Calculated properties

formula  symmetry  case  theory  remark  ΔEf [eV]
GeSi2N4  Pm, no. 6  neutral Vac(N) center (site 8 of 8), 28-atom cell, from the pure elements  MACE-MPA-0 (machine-learned potential)  -  4.78
MnP-type PdGe  Pnma, no. 62  neutral Ge(Pd) center, 32-atom cell, Ge-rich  r²SCAN  -  1.78
Mg4SnSiO8  F-43m, no. 216  neutral Vac(Mg) center, 28-atom cell, from the pure elements  r²SCAN  -  9.34
cotunnite-type CaH2  -  neutral Vac(H) center (4-fold site), 24-atom cell, Ca-rich  PW91  doubtful: it includes the strain energy of another functional's geometry  0.43
WS3  P4/ncc, no. 130  neutral S(W) center, 32-atom cell, W-rich  WC  doubtful: it includes the strain energy of another functional's geometry  3.93
Mg2SnS3  Immm, no. 71  neutral Vac(Sn) center, 30-atom cell, from the pure elements  GGA-PBE  doubtful: it includes the strain energy of another functional's geometry  -0.03
HfTiTe4  P-3m1, no. 164  neutral Vac(Te) center (next to 3 Hf), 24-atom cell, from the pure elements  DFT-LDA  doubtful: it includes the strain energy of another functional's geometry  3.24
CuAlCr4S8  I-4m2, no. 119  neutral Vac(Cr) center, 28-atom cell, from the pure elements  PET-OMat-S (machine-learned potential)  -  3.21
MgAl2S2Se2  I41md, no. 109  neutral Al(i) center, 28-atom cell, from the pure elements  GGA-PBEsol  doubtful  2.64
In2GaAl3P6  Cm  neutral Al vacancy (site 2 of 2), 36-atom cell, from the pure elements  GGA-PBEsol  doubtful: it includes the strain energy of another functional's geometry  4.97
TaNbO5  P21/m, no. 11  neutral Nb(i) center, 28-atom cell, from the pure elements  r²SCAN  doubtful: it includes the strain energy of another functional's geometry  1.53
GaAl5N6  Cm, no. 8  neutral Vac(N) center (site 6 of 6), 36-atom cell, from the pure elements  PET-OMat-S (machine-learned potential)  -  4.05